Computed values

H2 adsorbed on amorphous SiO2 with 4.1 OH per nm², carrying the product of O-H* + RuCpEt(CO)2 → O-Ru(C5H5)(CO)2* + C2H6 (surface cell area 1.45 nm²) was studied in transition-state theory on ωB97M-V//r²SCAN+rVV10 (remark: not checked against measurements; one patch of a glass that a learned potential made; the precursor's own reaction is doubtful; the slab has a lower form), where its log10 of the rate constant of molecular desorption in s⁻¹ (450 °C) equals 13.1.